Q: What does PBEsol ΔSCF on r2SCAN geometries give for an Al atom (bonded to 3 O at 1.75 to 1.86 Å and 1 N at 1.83 Å; bonded to the added N; 2.9 Å into the amorphous Al2O3 from the electrode's outer plane) at N on O's site (1.9 Å into the amorphous Al2O3 from the electrode's outer plane) in a stack of metal-insulator-metal stack (amorphous Al2O3, TiN(001) electrodes, O excess of 5.2 atoms/nm²) (remark: atoms' shifts narrowly missed their lab check; one small model of the interface; the stack has a lower, rebuilt form; the frozen core made Al's shifts 12% off in test molecules)?
A: The Al 2p binding energy shift with respect to the same atom without the defect is -0.62 eV, the initial-state contribution to the Al 2p core-level shift relative to the same atom without the defect is -0.41 eV and the final-state contribution to the Al 2p core-level shift relative to the same atom without the defect is -0.21 eV.

Task: estimate the r2SCAN ΔSCF result for aluminum substituting for gallium adjacent to beryllium substituting for gallium (Al_Ga–Be_Ga) in wurtzite GaN (charge -1, atom: Al with 4 N at 1.88 to 1.93 Å, part of the defect) (remark: such values missed their lab check, which had only other elements).
Answer: Al 2p core-level shift with respect to Al_Ga in the 0 charge state -0.46 eV, initial-state component of the Al 2p XPS chemical shift, referenced to aluminum substituting for gallium in the 0 charge state -0.45 eV and final-state contribution to the Al 2p core-level shift relative to Al on the Ga site in charge state 0 -0.01 eV

Q: What does r2SCAN ΔSCF give for an Al atom (bonded to 4 O at 1.75 to 1.91 Å and 1 F at 1.81 Å; bonded to the added F; 3.0 Å into the amorphous Al2O3 from the electrode's outer plane) at F on O's site (1.8 Å into the amorphous Al2O3 from the electrode's outer plane) in a stack of W(110)/amorphous Al2O3/W(110) with an excess of 6.2 O atoms nm⁻² (remark: atoms' shifts narrowly missed their lab check; one small model of the interface; the stack has a lower, rebuilt form; includes a wider rearrangement of the stack; atoms move off their sites; the frozen core made Al's shifts 12% off in test molecules)?
A: The Al 2p binding energy shift with respect to the same atom without the defect is 0.04 eV.

Task: estimate the r2SCAN ΔSCF on HSE06 geometries result for an Al atom (bonded to 4 O at 1.74 to 1.84 Å; 2.8 Å from the defect's centre; 2.8 Å into the amorphous Al2O3 from the interface) at an O vacancy (charge +2; 4.3 Å into the amorphous Al2O3 from the interface) in a stack of Al2O3 on Si(001) (remark: atoms' shifts narrowly missed their lab check; one small model of the interface; includes a wider rearrangement of the stack; an unsure alignment; the frozen core made Al's shifts 12% off in test molecules).
Answer: Al 2p binding energy shift with respect to the same atom without the defect 1.13 eV

Q: What does PBEsol ΔSCF on HSE06 geometries give for an Al atom (bonded to 4 O at 1.68 to 1.87 Å; 3.0 Å from the defect's centre; 1.9 Å into the amorphous Al2O3 from the interface) at an O vacancy with added S (charge +6; 0.9 Å into the amorphous InGaZnO4 from the interface) in a stack of a-Al2O3/a-InGaZnO4 stack (remark: atoms' shifts narrowly missed their lab check; one small model of the interface; includes a wider rearrangement of the stack; an unsure alignment; atoms move off their sites; the frozen core made Al's shifts 12% off in test molecules)?
A: The Al 2p binding energy shift with respect to the same atom without the defect is 1.22 eV, the initial-state contribution to the Al 2p core-level shift relative to the same atom without the defect is 1.22 eV and the final-state contribution to the Al 2p core-level shift relative to the same atom without the defect is 0.00 eV.

Task: estimate the HSE06 ΔSCF on r2SCAN geometries result for fluorine substituting for oxygen adjacent to a hydrogen interstitial defect (F_O–H_i) in rhombohedral AlLaO3 (charge 0, atom: Al with 1 H at 1.80 Å, 5 O at 1.85 to 1.97 Å and 1 F at 2.41 Å, 1.8 Å from the defect) (remark: such values missed their lab check, which had only other elements).
Answer: Al 2p BE shift vs. pristine crystal 0.02 eV

Q: What does HSE06 ΔSCF give for an Al atom (bonded to 1 O at 1.79 Å, 1 C at 1.99 Å and 2 Al at 2.57 to 2.59 Å; 1.2 Å from the defect's centre; 1.2 Å into the amorphous Al2O3 from the interface at the C face (000-1) of 4H-SiC) at an O vacancy (charge -1; spin moment 1 μB; 1.8 Å into the amorphous Al2O3 from the interface at the C face (000-1) of 4H-SiC) in a stack of Al2O3 on (0001) 4H-SiC (remark: atoms' shifts narrowly missed their lab check; one small model of the interface; the mean of any spin-split line; the frozen core made Al's shifts 12% off in test molecules)?
A: The Al 2p core-electron binding energy shift (ΔCEBE), zeroed at the interior average of the amorphous Al2O3 film without the defect is -2.67 eV.

Q: What does HSE06 ΔSCF on r2SCAN geometries give for aluminum substituting for lanthanum adjacent to hafnium substituting for lanthanum (Al_La–Hf_La) in A-La2O3 (charge -1, atom: Al with 4 O at 1.77 to 1.84 Å, 1 Hf at 3.14 Å and 2 La at 3.23 Å, part of the defect) (remark: such values missed their lab check, which had only other elements)?
A: The Al 2p core-level shift with respect to Al_La in the 0 charge state is -0.23 eV.

Q: What does r2SCAN ΔSCF give for aluminum substituting for silicon adjacent to an oxygen-on-nitrogen antisite (Al_Si–O_N) in Si2N2O (Cmc2_1) (charge 0, atom: Al with 2 O at 1.69 to 1.88 Å and 2 N at 1.80 to 1.81 Å, part of the defect) (remark: such values missed their lab check, which had only other elements)?
A: The Al 2p core-level shift with respect to Al_Si in the -1 charge state is 1.57 eV, the initial-state component of the Al 2p XPS chemical shift, referenced to aluminum substituting for silicon in the -1 charge state is 1.47 eV and the final-state contribution to the Al 2p core-level shift relative to Al on the Si site in charge state -1 is 0.10 eV.

Task: estimate the r2SCAN ΔSCF on HSE06 geometries result for an Al atom (bonded to 3 O at 1.70 to 1.80 Å and 1 In at 2.79 Å; 1.9 Å from the defect's centre; 2.6 Å into the amorphous Al2O3 from the interface) at an O vacancy (charge 0; 0.8 Å into the amorphous Al2O3 from the interface) in a stack of cation-terminated In0.5Ga0.5As(001) capped with Al2O3 (remark: atoms' shifts narrowly missed their lab check; one small model of the interface; the alloy is an ordered stand-in; atoms move off their sites; the frozen core made Al's shifts 12% off in test molecules).
Answer: Al 2p core-electron binding energy shift (ΔCEBE), zeroed at the interior average of the amorphous Al2O3 film without the defect -0.83 eV

Task: estimate the PBEsol ΔSCF on HSE06 geometries result for an Al atom (bonded to 4 O at 1.75 to 1.77 Å; 2.2 Å from the defect's centre; 3.2 Å into the amorphous Al2O3 from the interface) at an O vacancy (charge +2; 1.1 Å into the amorphous Al2O3 from the interface) in a stack of a-ZrO2/a-Al2O3 stack (remark: atoms' shifts narrowly missed their lab check; one small model of the interface; the frozen core made Al's shifts 12% off in test molecules).
Answer: Al 2p core-electron binding energy shift (ΔCEBE), zeroed at the interior average of the amorphous Al2O3 film without the defect 0.82 eV, Al 2p initial-state shift with respect to the average binding energy in the interior of the amorphous Al2O3 without the defect 0.85 eV and Al 2p binding energy shift arising from final-state effects, relative to the average line inside the amorphous Al2O3 in the absence of the defect -0.03 eV

Task: estimate the PBEsol ΔSCF on HSE06 geometries result for an Al atom (bonded to 4 O at 1.74 to 1.85 Å; 3.3 Å from the defect's centre; 4.8 Å into the amorphous Al2O3 from the interface at the Ga face (0001) of Al0.25Ga0.75N) at interstitial H (charge +1; 4.9 Å into the amorphous Al2O3 from the interface at the N face (000-1) of Al0.25Ga0.75N) in a stack of Al2O3 on Al0.25Ga0.75N(0001) (remark: atoms' shifts narrowly missed their lab check; one small model of the interface; the glass has partly ordered; the frozen core made Al's shifts 12% off in test molecules; includes this model's interface dipole).
Answer: Al 2p binding energy shift referenced to the average in the interior of defect-free Al0.25Ga0.75N 1.86 eV, initial-state component of the Al 2p binding-energy shift, referenced to the average peak position inside the pristine Al0.25Ga0.75N 1.11 eV and Al 2p CLS, final-state term (zero at the mean line inside defect-free Al0.25Ga0.75N) 0.75 eV

Q: What does r2SCAN ΔSCF give for zirconium substituting for aluminum adjacent to a nitrogen-site vacancy (Zr_Al–V_N) in wurtzite AlN (charge -2, atom: Al with 3 N at 1.97 to 1.98 Å, 1.8 Å from the defect) (remark: such values missed their lab check, which had only other elements)?
A: The Al 2p BE shift vs. pristine crystal is -2.06 eV, the initial-state contribution to the Al 2p core-level shift relative to the perfect crystal is -1.47 eV and the final-state relaxation contribution to the Al 2p BE shift from the perfect-lattice value is -0.59 eV.

Task: estimate the PBEsol ΔSCF on r2SCAN geometries result for an arsenic-site vacancy adjacent to a hydrogen interstitial defect (V_As–H_i) in zinc-blende AlAs (F-43m) (charge 0, atom: Al with 3 As at 2.47 to 2.65 Å and 1 Al at 2.95 Å, 2.1 Å from the defect) (remark: such values missed their lab check, which had only other elements; one k-point can split like atoms by about 0.3 eV).
Answer: Al 2p BE shift vs. pristine crystal -0.12 eV

Q: What does PBEsol ΔSCF on r2SCAN geometries give for carbon substituting for aluminum adjacent to germanium substituting for aluminum (C_Al–Ge_Al) in α-Al2O3 (charge 0, atom: Al with 6 O at 1.86 to 2.19 Å and 1 C at 2.10 Å, 2.1 Å from the defect) (remark: such values missed their lab check, which had only other elements)?
A: The Al 2p BE shift vs. pristine crystal is -0.20 eV.

Task: estimate the HSE06 ΔSCF result for an Al atom (bonded to 4 O at 1.77 to 1.82 Å; 2.1 Å from the defect's centre; 2.8 Å into the amorphous Al2O3 from the interface) at an O vacancy (charge +2; 3.3 Å into the amorphous Al2O3 from the interface) in a stack of a-Al2O3/a-In3GaZn2O8 stack (remark: atoms' shifts narrowly missed their lab check; one small model of the interface; includes a wider rearrangement of the stack; the frozen core made Al's shifts 12% off in test molecules).
Answer: Al 2p core-electron binding energy shift (ΔCEBE), zeroed at the interior average of the amorphous Al2O3 film without the defect 1.03 eV

Task: estimate the r2SCAN ΔSCF on HSE06 geometries result for an Al atom (bonded to 5 O at 1.71 to 2.08 Å; 3.2 Å from the defect's centre; 0.8 Å into the amorphous Al2O3 from the interface) at an O vacancy (charge +2; 0.1 Å into the amorphous Al2O3 from the interface) in a stack of amorphous HfO2 on amorphous Al2O3 (remark: atoms' shifts narrowly missed their lab check; one small model of the interface; includes a wider rearrangement of the stack; atoms move off their sites; a lower structure may be missing; the frozen core made Al's shifts 12% off in test molecules).
Answer: Al 2p core-electron binding energy shift (ΔCEBE), zeroed at the interior average of the amorphous Al2O3 film without the defect -0.17 eV

Task: estimate the r2SCAN ΔSCF on HSE06 geometries result for an Al atom (bonded to 5 O at 1.77 to 1.91 Å; 1.7 Å from the defect's centre; 4.1 Å into the amorphous Al2O3 from the interface) at an O vacancy (charge +2; 2.6 Å into the amorphous Al2O3 from the interface) in a stack of amorphous Al2O3 on (-201) β-Ga2O3 (remark: atoms' shifts narrowly missed their lab check; one small model of the interface; the glass has partly ordered; includes a wider rearrangement of the stack; the frozen core made Al's shifts 12% off in test molecules).
Answer: Al 2p binding energy shift with respect to the same atom without the defect 1.15 eV

Q: What does HSE06 ΔSCF on r2SCAN geometries give for aluminum substituting for silicon adjacent to fluorine substituting for carbon (Al_Si–F_C) in 4H-SiC (4H polytype, charge +2, on the C site with 4 Si at 1.89 Å and the Si site with 4 C at 1.89 to 1.90 Å, atom: Al with 3 C at 1.92 to 1.93 Å and 1 F at 2.02 Å, part of the defect) (remark: such values missed their lab check, which had only other elements)?
A: The Al 2p core-level shift with respect to Al_Si in the -1 charge state is 2.31 eV.

Q: What does PBEsol ΔSCF on r2SCAN geometries give for aluminum substituting for silicon adjacent to a sodium interstitial defect (Al_Si–Na_i) in α-quartz SiO2 (P3_221) (charge 0, atom: Al with 4 O at 1.70 to 1.77 Å, part of the defect) (remark: such values missed their lab check, which had only other elements)?
A: The Al 2p core-level shift with respect to Al_Si in the -1 charge state is 1.22 eV.

Q: What does r2SCAN ΔSCF on HSE06 geometries give for an Al atom (bonded to 4 O at 1.73 to 1.80 Å; 3.4 Å from the defect's centre; 2.3 Å into the amorphous Al2O3 from the interface) at an O vacancy (charge +2; 1.2 Å into the amorphous Al2O3 from the interface) in a stack of a-Al2O3/a-InGa3Zn2O8 stack (remark: atoms' shifts narrowly missed their lab check; one small model of the interface; includes a wider rearrangement of the stack; atoms move off their sites; the frozen core made Al's shifts 12% off in test molecules)?
A: The Al 2p binding energy shift with respect to the same atom without the defect is 0.95 eV.

Task: estimate the HSE06 ΔSCF result for an Al atom (bonded to 4 N at 1.84 to 2.21 Å; 2.7 Å from the defect's centre; 3.4 Å into the Al0.25Ga0.75N from the interface at the Ga face (0001) of GaN) at an N vacancy (charge +3; 6.1 Å into the Al0.25Ga0.75N from the interface at the Ga face (0001) of GaN) in a stack of pseudomorphic Al0.25Ga0.75N/GaN(0001) (remark: atoms' shifts narrowly missed their lab check; one small model of the interface; the alloy is an ordered stand-in; the frozen core made Al's shifts 12% off in test molecules).
Answer: Al 2p binding energy shift with respect to the same atom without the defect 1.57 eV

Task: estimate the PBEsol ΔSCF on r2SCAN geometries result for aluminum substituting for silicon adjacent to phosphorus substituting for silicon (Al_Si–P_Si) in ZrSiO4 (I4_1/amd) (charge 0, atom: Al with 4 O at 1.72 to 1.73 Å, part of the defect) (remark: such values missed their lab check, which had only other elements).
Answer: Al 2p core-level shift with respect to Al_Si in the -1 charge state 0.26 eV

Task: estimate the PBEsol ΔSCF on r2SCAN geometries result for aluminum at a substitutional site adjacent to sulfur at a substitutional site (Al_Ge–S_Ge) in diamond-cubic Ge (Fd-3m) (at the measured lattice, charge +1, atom: Al with 1 S at 2.44 Å and 3 Ge at 2.45 to 2.46 Å, part of the defect) (remark: such values missed their lab check, which had only other elements; one k-point can split like atoms by about 0.3 eV; less sure, as charge may have moved towards the hole).
Answer: Al 2p core-level shift with respect to Al_Ge in the -1 charge state 1.16 eV